Computed values

amorphous In-Ga-O with In:Ga = 1:1, Ga atom (bonded to 4 O; 2.54 Å from the defect) at an O vacancy with one H 3.3 Å away (charge -1; as H on metal; the missing O was bonded to 1 In and 2 Ga; the metals nearest to the vacant site are In at 1.5 Å, Ga at 1.7 Å, Ga at 2.7 Å, Ga at 3.5 Å and In at 3.7 Å) by HSE06 on r2SCAN geometries (remark: such values missed their lab check; a learned potential made the glass; metals trap two of the electrons, and in HSE06 such forms are almost never as stable as charge +1) => quadrupole coupling C_Q of ⁷¹Ga 23.0 MHz
titanium (P6$_3$/mmc), 6-atom triangular titanium adislands on the (0001) face, unreconstructed, one layer high on the crystal's own sites, 6×6 cell, one bounded by A steps (square microfacets) and one by B steps (triangular microfacets) by r2SCAN+rVV10 on rescaled PBEsol geometries (remark: not checked against measurements; run without spin, though a magnetic state may lie lower; includes the corners and the periodic images) => energy of the A-step island minus the B-step island's 257 meV, energy of the A-step island minus the B-step island's (per atomic spacing of perimeter) 24.7 meV
wurtzite AlN (P63mc), W on Al's site, charge +2, spin 1/2, about Cs symmetry, nucleus: Al with 4 N at 1.85 to 1.99 Å, 3.05 Å from the atom with the most spin, mean of 2 alike by DD-PBE0 on HSE06 geometries => quadrupole coupling eQVzz/h of ²⁷Al 12.1 MHz, net spin on the atom (in its Voronoi cell) 0.004 electrons
(101) face of alpha-cristobalite (SiO$_2$) bearing 4.9 OCH$_3$ groups per square nanometer, surface O atom (bonded to Si, and to Si of the adsorbate; 0.8 Å below the adsorbate-free surface's top heavy atom) beside reacted SiCl4 (split into Cl3Si (on O) and CH3Cl (with CH3 from the slab, with no bond to the surface)), coverage 0.61 per nm² by r2SCAN+rVV10 (remark: other products may be lower) => bond length O-Si 1.63 Å, bond length O-Si (to the adsorbate) 1.59 Å
Pt on Nb's site in amorphous NbN, mean over sites by PBEsol on r2SCAN geometries (remark: not checked against measurements; a learned potential made the glass; some hops don't start from their lowest state; some hops end in hardly any well; sites were chosen for an easy hop of the host's atom) => barrier to hop into a neighbouring Nb vacancy 0.76 eV
adsorbed SiH$_3$SiH$_2$ on CoSi(100) (mixed Co/Si termination, 13.7 Si/nm² preadsorbed), 1.17 nm² cell by r2SCAN+rVV10//rev-vdW-DF2 (remark: the same calculation in rev-vdW-DF2 missed its lab check on clean surfaces; the slab's lower magnetic state isn't used) => formation energy (against SiH4(g) and H2(g)) -0.86 eV, change in adsorption energy from the clean surface (positive if weaker) 1.94 eV
SiGe (F-43m) with 6.25% of the Si atoms replaced by Cd (1.5×10²¹ cm⁻³), ordered alloy, periodic array of neutral dopants, at the undoped r2SCAN lattice, no spin-orbit coupling by HSE06 on r2SCAN geometries (remark: not checked against measurements) => computed band gap of the undoped host 1.091 eV
the aqueous conversion of [Ti(C2H3O2)(H2O)5]²⁺ (pentagonal bipyramidal, doublet, ligand bound by 2 carboxyl O) to [Ti(C2H3O2)(H2O)5]²⁺ (octahedral, doublet, ligand bound by 1 carboxyl O), ligand, in any protonation state: acetate by LC-ωPBE-D3(BJ)/SMD//B3LYP-D4 with no outer waters (remark: not checked against measurements) => standard Gibbs energy change at 25 °C -3.0 kJ/mol